Simulation summary

When Ta((CH3)3CNH)N adsorbed on N-terminated ε-TaN(10-11) is calculated with rev-vdW-DF2, the minimum bond length from adsorbed-species tantalum to surface nitrogen is 2.03 Å, the d_min(Ta_ads-Ta_surf) is 2.68 Å, the minimum bond length from adsorbed-species nitrogen to surface tantalum is 2.09 Å, the r_max(C–C), adsorbate-internal bonds is 1.54 Å, the intra-adsorbate Ta–C bond length is 2.68 Å and the length of the longest Ta-N bond within the adsorbed species is 2.16 Å.